pristine AlN (10-10) facet, surface N atom (bonded to 3 Al, and to Zr of the adsorbate; 0.2 Å above the adsorbate-free surface's top heavy atom) beside reacted ZrCp(NMe2)3 (split into C9H17N2Zr (on Al and N) and C2H6N (on Al)), at a coverage of 0.59/nm² / r2SCAN+rVV10 (remark: other products may be lower) / N-Al bond length (min): 1.88 Å / max. N-Al bond distance: 1.96 Å / N–Zr bond length to the adsorbate: 2.30 Å